Computed values

Task: estimate the transition-state theory on HSE06-D3(BJ)//r2SCAN+rVV10 with a CCSD(T) cluster correction result for the reaction Si2H6(g) → Si2H5* + H* (dissociative adsorption) at the two atoms of one dimer (bare Si and bare Si) on Si(001)-(2×1) with all other surface sites capped by Cl (cell cross-section 2.36 nm² parallel to the surface) (remark: r2SCAN+rVV10 missed its lab check on barriers).
Answer: log10 of the rate of crossing the barrier in s⁻¹ (from the gas at 1 Torr, per free site, 400 °C) 3.6, log10 of the rate of crossing the barrier in s⁻¹ (from the gas at 1 Torr, per free site, 600 °C) 3.1, log10 of the rate of crossing the barrier in s⁻¹ (from the gas at 1 Torr, per free site, 800 °C) 2.9, log10 of the rate of crossing the barrier in s⁻¹ (from the gas at 1 Torr, per free site, 1000 °C) 2.8, log10 of the rate constant of crossing the barrier in s⁻¹ (from the adsorbed state, 400 °C) 9.9 and log10 of the rate constant of crossing the barrier in s⁻¹ (from the adsorbed state, 600 °C) 10.5

Task: estimate the transition-state theory on r2SCAN+rVV10 result for the reaction O-Si(OEt)3* + H2O → O-Si(OH)(OEt)2* + EtOH (co-reactant's ligand exchange; following O-H* + Si(OEt)4 → O-Si(OEt)3* + EtOH; the grafted Si is bonded to one O of the surface) on amorphous SiO2 with 4.1 OH per nm² (1.45 nm² cell) (remark: this method missed its lab check on barriers; a higher saddle may lie on the way; a lower path may exist; one patch of a glass that a learned potential made).
Answer: log10 of the rate of crossing the barrier in s⁻¹ (from the gas at 1 Torr, per free site, 100 °C) -5.8, log10 of the rate of crossing the barrier in s⁻¹ (from the gas at 1 Torr, per free site, 200 °C) -4.3, log10 of the rate of crossing the barrier in s⁻¹ (from the gas at 1 Torr, per free site, 300 °C) -3.4, log10 of the rate of crossing the barrier in s⁻¹ (from the gas at 1 Torr, per free site, 400 °C) -2.7, log10 of the rate constant of crossing the barrier in s⁻¹ (from the adsorbed state, 100 °C) -1.8 and log10 of the rate constant of crossing the barrier in s⁻¹ (from the adsorbed state, 200 °C) 0.9

Q: What does transition-state theory on r2SCAN+rVV10 give for the reaction Si2H6(g) → SiH3* + SiH3* (dissociative adsorption; the two halves go to neighbouring atoms of two dimers in one row) at whichever two nearby dimer atoms give the lowest path (bare Ge and bare Ge) on clean Si(001)-2×1, with its top layer of Ge (2.36 nm² cell) (remark: this method missed its lab check on barriers; a lower path may exist)?
A: The log10 of the rate of crossing the barrier in s⁻¹ (from the gas at 1 Torr, per free site, 400 °C) is -1.3, the log10 of the rate of crossing the barrier in s⁻¹ (from the gas at 1 Torr, per free site, 600 °C) is -0.6, the log10 of the rate of crossing the barrier in s⁻¹ (from the gas at 1 Torr, per free site, 800 °C) is -0.2, the log10 of the rate of crossing the barrier in s⁻¹ (from the gas at 1 Torr, per free site, 1000 °C) is 0.2, the log10 of the rate constant of crossing the barrier in s⁻¹ (from the adsorbed state, 400 °C) is 5.4 and the log10 of the rate constant of crossing the barrier in s⁻¹ (from the adsorbed state, 600 °C) is 6.8.